Calculated properties

Compound & Space group & System & Method & Remark & Result \\
\hline
Nb5IrRh4 & P4/mmm & - & r2SCAN+D3(BJ)-ATM & - & electronic DOS in a window of about ±0.2 eV centered on the Fermi energy 0.790 states/eV per atom \\
Ti3Ru2Sn3 & P-62m & (10-10) surface, 6.3 Å film & hybrid DFT (HSE06) & - & electronic DOS in a window of about ±0.2 eV centered on the Fermi energy 0.672 states/eV per atom \\
Lu2MgGe2 & P4/mbm & (100) facet, 10.6 Å thick layer & DFT (r2SCAN) & - & electronic DOS in a window of about ±0.2 eV centered on the Fermi energy 0.341 states/eV per atom \\
Ru3V & P63/mmc & (0001) facet, 6.3 Å thick layer & mBEEF & - & electronic DOS in a window of about ±0.2 eV centered on the Fermi energy 1.138 states/eV per atom \\
CrB-type YSi & - & (001) facet, 11.4 Å thick layer & DFT-PBEsol & - & electronic DOS in a window of about ±0.2 eV centered on the Fermi energy 0.562 states/eV per atom \\
Pd2HfP2 & P-3m1 & (11-20) facet, 5.8 Å thick layer & DFT (LDA) & - & electronic DOS in a window of about ±0.2 eV centered on the Fermi energy 0.499 states/eV per atom \\
MgZrRh & P4/nmm & - & r2SCAN-L & - & electronic DOS in a window of about ±0.2 eV centered on the Fermi energy 0.542 states/eV per atom \\
Rh2CaGe2 & I4/mmm & (100) facet, 8.2 Å thick layer & DFT-PBEsol & - & electronic DOS in a window of about ±0.2 eV centered on the Fermi energy 0.424 states/eV per atom \\
Zr4YN4 & I4/m & - & r2SCAN+D3(BJ)-ATM & - & electronic DOS in a window of about ±0.2 eV centered on the Fermi energy 0.327 states/eV per atom \\
GaZn2CaSi & - & (100)-cut slab, thickness ≈ 8 Å, indices referred to the ordered cell, La substituted for the outermost Ca & DFT-PBEsol & doubtful & electronic DOS in a window of about ±0.2 eV centered on the Fermi energy 0.248 states/eV per atom \\
V3Se4 & C2/m & - & HSEsol & not the ground state & electronic DOS in a window of about ±0.2 eV centered on the Fermi energy 0.139 states/eV per atom; near-EF spin polarization 20.04 %; maximum atom-resolved spin moment 2.093 μB \\
WVTi & P4/nmm & (100) facet, 10.8 Å thick layer & DFT (r2SCAN) & - & electronic DOS in a window of about ±0.2 eV centered on the Fermi energy 1.189 states/eV per atom \\
Nb2Te & C2/m & (110) surface, 10.2 Å film & DFT-PBEsol & - & electronic DOS in a window of about ±0.2 eV centered on the Fermi energy 0.695 states/eV per atom \\
Ni3Cu & R-3m & (11-20) surface, 4.9 Å film & hybrid DFT (HSE06) & - & electronic DOS in a window of about ±0.2 eV centered on the Fermi energy 0.325 states/eV per atom; near-EF spin polarization -13.00 %; maximum atom-resolved spin moment 1.079 μB \\
RhCr8 & I4/mmm & - & r2SCAN+rVV10 & - & electronic DOS in a window of about ±0.2 eV centered on the Fermi energy 0.907 states/eV per atom \\
AuLuSi & P-6m2 & - & r2SCAN+SOC & - & electronic DOS in a window of about ±0.2 eV centered on the Fermi energy 0.198 states/eV per atom \\